transition-state theory on HSE06-D3(BJ)//r²SCAN+rVV10 run on (2×1) Si(100) with H on every dimer atom, one each, etch step (*Si)2SiF2 + HF(g) + H2O(g) → (*Si)SiF3 + *SiH + H2O(g) (HF breaking the Si-Si back bond, with H2O as the proton's relay; once the site has reacted with 1 HF), 1.18 nm² surface cell (remark: r2SCAN+rVV10 missed its lab check on barriers) finished: log10 of the rate constant of crossing the barrier in s⁻¹ (from the adsorbed state, 25 °C) = -11.3, log10 of the rate constant of crossing the barrier in s⁻¹ (from the adsorbed state, 250 °C) = -1.8, log10 of the rate constant of crossing the barrier in s⁻¹ (from the adsorbed state, 600 °C) = 3.2
PW6B95-D3(BJ)//ωB97X-D3(BJ) run on gas-phase reaction Al(CH3CH(CH3)O)(CH3)2 + Si(CH3)(OSiH3)3 → Al(CH3)3 + Si(OSiH3)3(OCH(CH3)2), second reactant: a molecular model of a methyl; surface modeled: a low-k organosilicate (remark: not checked against measurements) finished: reaction enthalpy at 298 K = 34.4 kJ/mol
r2SCAN run on trivalent Si center back-bonded to two Si atoms and one O atom near the Si(001)/SiO₂ interface, 1.2 Å into the Si from interface 1, total charge 0, reaction: Si• + H2 → Si-H + H (remark: one path at one site in one model; the released atom ends up bonded, not free; the same calculation in HSE06 missed its lab check) finished: energy of the initial state relative to the neutral dangling bond alone and H2 in the gas = 0.08 eV, energy of the transition state relative to the neutral dangling bond alone and H2 in the gas = 0.93 eV, energy of the final state relative to the neutral dangling bond alone and H2 in the gas = -0.34 eV, reaction energy from separated reactants to separated products = 1.02 eV
r2SCAN run on Al on the Ru site at the Σ3 (112)[11̄0] symmetric tilt grain boundary of CsCl-type RuAl, solute coverage 1.15 atoms/nm² (remark: not checked against measurements) finished: segregation energy from the same sort of site in bulk RuAl (negative if bound) (most stable site) = -0.64 eV
ωB97M-V/C-PCM//B3LYP-D4 run on splitting of the silicon model compound Si(OH)₃-SiH₂OH at the Si-Si bond by HF in water, plus 3 explicit H2O, etchant conc. 1 M, proceeding associatively (remark: this method missed its lab check) finished: Gibbs energy barrier at 25 °C (largest rise from the reactants or any minimum reached first) = 84.9 kJ/mol, log10 of the Eyring rate per bond in s⁻¹ (25 °C, 1 mol/L of etchant) = -2.1
HSE06 run on Mo adatom on free-standing monolayer 2H-MoSe₂ (remark: the same atoms are lower as another defect; such sites, shapes and spins missed their lab check) finished: net spin moment (charge +1) = 5 μB, net spin moment (charge 0) = 6 μB, net spin moment (charge -1) = 1 μB, net spin moment (charge -2) = 0.0 μB
DD-RSH-CAM run on rhombohedral YOF (R-3m), interstitial Na (remark: this charge state isn't settled) finished: distance from the Na atom to its nearest neighbour, F (charge -1) = 2.25 Å
r²SCAN+rVV10 run on initially clean Ge(100)-p(2×2) with buckled dimers after adsorption of 7.8 F atoms per nm², 1.28 nm² surface cell (remark: a rebuilt layer, which a real surface needn't reach) finished: mean Bader charge before the modification (surface Ge bonded to 1 F of the added atoms) = 0.06 e, mean Bader charge after the modification (surface Ge bonded to 1 F of the added atoms) = 0.73 e, mean length of the intact back bonds to Ge before the modification (surface Ge bonded to 1 F of the added atoms) = 2.491 Å, mean length of the intact back bonds to Ge after the modification (surface Ge bonded to 1 F of the added atoms) = 2.484 Å
transition-state theory on rev-vdW-DF2//r²SCAN+rVV10 run on Cu₂O(100) with 5.6 bridging OH/nm² (model of native copper oxide), MoCl5 adsorbed on a full inhibitor layer of butanethiol (bound by BuSH + OH* → C4H9S* + H2O; 5.6 per nm²), less one molecule per cell,, 1.43 nm² supercell (remark: not checked against measurements; with estimated vibrations) finished: Arrhenius activation energy of molecular desorption (400 °C) = 0.90 eV, log10 of the rate constant of molecular desorption in s⁻¹ (250 °C) = 9.4, log10 of the rate constant of molecular desorption in s⁻¹ (400 °C) = 11.4, log10 of the rate constant of molecular desorption in s⁻¹ (550 °C) = 12.6
LDA run on a 5-layer stack of GaSe in AbbA BccB AbbA BccB AbbA stacking, sites lettered from the bottom, anions in capitals (remark: not checked against measurements) finished: mean electrostatic potential at layer 2's atoms minus layer 1's (from the bottom) = -22.3 mV, mean electrostatic potential at layer 3's atoms minus layer 2's (from the bottom) = 35.1 mV, mean electrostatic potential at layer 4's atoms minus layer 3's (from the bottom) = -35.1 mV, mean electrostatic potential at layer 5's atoms minus layer 4's (from the bottom) = 22.3 mV
PBEsol on HSE06 geometries run on wurtzite GaN (P63mc), Cu on Ga's site, charge 0, spin 1, about Cs symmetry, nucleus: Ga with 4 N at 1.94 to 1.96 Å, 3.19 Å from the atom with the most spin, mean of 2 alike finished: quadrupole coupling eQVzz/h of ⁶⁹Ga = 5.72 MHz, net spin on the atom (in its Voronoi cell) = 0.003 electrons
r²SCAN+rVV10 run on uncovered (0001) face of ruthenium, O atom (in C5O5W; bonded to C; one of 3 alike) of reacted W(CO)6 (split into C5O5W (on Ru) and CO (on Ru)), adsorbed at a surface density of 0.99 × 10¹⁴ per cm² (remark: other products may be lower) finished: bond length O-C = 1.15 Å, height above the adsorbate-free surface's top heavy atom = 3.7 Å
r2SCAN run on polar orthorhombic (Pca21) ZrO2 with Y on 6.25% of the cation sites and compensating vacancies on 1.56% of the O sites, (001) film at +2% biaxial strain, one quasi-random Zr30Y2O63 cell (remark: not checked against measurements) finished: mean static permittivity (at fixed strain) = 28.8, static permittivity normal to the film (at fixed strain) = 31.2, mean optical permittivity = 4.93, static permittivity along the long axis a (at fixed strain) = 22.5, static permittivity along b (at fixed strain) = 32.5, static permittivity along the polar axis c (at fixed strain) = 31.2
transition-state theory on r²SCAN+rVV10 run on clean (110) facet of W, HfI4 adsorbed on a full inhibitor layer of aniline (bound by aniline → C6H6N* + ½ H2; 2.0 per nm²), less one molecule per cell,, 1.48 nm² supercell (remark: not checked against measurements; with estimated vibrations) finished: Arrhenius activation energy of molecular desorption (250 °C) = 4.56 eV, log10 of the prefactor of molecular desorption in s⁻¹ (250 °C) = 18.8, log10 of the rate constant of molecular desorption in s⁻¹ (150 °C) = -35.5, log10 of the rate constant of molecular desorption in s⁻¹ (250 °C) = -25.1, log10 of the rate constant of molecular desorption in s⁻¹ (350 °C) = -18.1
PBE0-D3(BJ) run on gaseous CrO2(NEtMe)2 finished: dipole moment = 4.42 D, HOMO energy = -6.23 eV, calculated HOMO-LUMO gap = 3.98 eV, zero-point energy = 600.7 kJ/mol, standard entropy at 298 K = 508 J/(mol K), harmonic wavenumber of the strongest infrared band = 1030 cm-1
LC-ωPBE-D3(BJ)/SMD//B3LYP-D4 run on Si–N bond cleavage in the silicon nitride cluster model Si(NH₂)₃-NH₂ by HF with H₃PO₄ in aqueous solution, associative reaction path, 1 M etchant as a preformed complex, 3 added explicit waters (remark: this method missed its lab check) finished: Gibbs energy of the fourth transition state relative to the separated reactants (Si-N breaks, 25 °C) = -109.5 kJ/mol, Gibbs energy of the product complex relative to the separated reactants (25 °C) = -167.4 kJ/mol
rev-vdW-DF2 run on elementary step Al(CH₃)₂* + * → Al(CH₃)* + CH₃* on Mo(111) (remark: this method missed its lab check) finished: activation barrier from the adsorbed reactant = 0.37 eV
r²SCAN+rVV10 run on polar orthorhombic (Pca21) HfO2 with Zr on 25% of the cation sites, stress-free, one quasi-random Hf24Zr8O64 cell, uniform polarization reversal with the polar and spacer layers swapping roles (remark: not checked against measurements) finished: energy of the reversed state relative to the start, with the dopants left in place = 0.1 meV per formula unit, spontaneous polarization (half the charge switched along c) = 53.8 μC/cm²
a collision-limit estimate on PBE0-D3(BJ) run on gas-phase reaction CoCp(CO)(NMe3) → CoCp(NMe3) + CO (remark: not checked against measurements; a ground state's spin is unsure) finished: log10 of an upper bound on the high-pressure rate constant in s⁻¹ (200 °C) = 3.4, log10 of an upper bound on the high-pressure rate constant in s⁻¹ (300 °C) = 5.9, log10 of an upper bound on the high-pressure rate constant in s⁻¹ (400 °C) = 7.6
r2SCAN run on TiN (Fm-3m), in compression along [110], other stresses relaxed (remark: past the first instability in r2SCAN) finished: transverse strain (perpendicular to the load and to [001], at 20% compressive strain) = 11.7 %, transverse strain (perpendicular to the load and to [001], at 22% compressive strain) = 13.4 %, transverse strain (perpendicular to the load and to [001], at 23% compressive strain) = 14.4 %, transverse strain (perpendicular to the load and to [001], at 23.5% compressive strain) = 14.9 %, transverse strain (perpendicular to the load and to [001], at 24% compressive strain) = 15.7 %, transverse strain (perpendicular to the load and to [001], at 25.1% compressive strain) = 16.5 %
r2SCAN run on amorphous multicomponent oxide with In, Ga and Zn cations in a mole ratio of 4:2:3, O atom (bonded to 2 In and 1 Zn; 2.93 Å from the defect) at an O vacancy holding two H (charge +2; as one H on metal and a hydroxyl; the missing O was bonded to 4 In; nearest metals In at 2.1 Å, In at 2.3 Å, In at 2.6 Å, In at 2.6 Å and In at 3.3 Å) (remark: such values missed their lab check; a learned potential made the glass) finished: quadrupole coupling C_Q of ¹⁷O = 5.49 MHz, field-gradient asymmetry η = 0.29
r²SCAN-D4/SMD//B3LYP-D4 run on Si–Si oxidation by HO₂⁻(aq) in silicon modeled as the SiH₂(OH)-SiH₂SiH₃ cluster, multistep oxidation in 1 M etchant with 3 extra explicit solvent waters (remark: this method missed its lab check) finished: Gibbs energy of the reactant complex relative to the separated reactants (25 °C) = -14.4 kJ/mol, Gibbs energy of the first transition state relative to the separated reactants (Si-O forms, 25 °C) = 15.5 kJ/mol, Gibbs energy of the intermediate relative to the separated reactants (adduct, 25 °C) = -2.8 kJ/mol, Gibbs energy of the second transition state relative to the separated reactants (Si-O forms, Si-Si breaks, O-O breaks and H transfer, 25 °C) = -18.2 kJ/mol, Gibbs energy of the product complex relative to the separated reactants (25 °C) = -526.5 kJ/mol
rev-vdW-DF2 run on BHOCH(CH₂N(CH₃)₂)(CH₃) adsorbed on the Ni(111) surface (remark: this method missed its lab check) finished: formation energy (against BH3(g), H2O(g), CH4(g), NH3(g) and H2(g)) = 1.02 eV
HSE06 on r²SCAN geometries run on amorphous In-Ga-Zn oxide (In:Ga:Zn = 1:1:4), O atom (bonded to 1 Ga and 3 Zn; 2.94 Å from the defect) at an O vacancy holding two H (charge +2; as one H on metal and a hydroxyl; the missing O was bonded to 2 Ga and 1 Zn; nearest metals Ga at 1.8 Å, Zn at 1.9 Å, Ga at 2.0 Å, Ga at 3.2 Å and Ga at 3.4 Å) (remark: such values missed their lab check; a learned potential made the glass) finished: quadrupole coupling C_Q of ¹⁷O = -3.30 MHz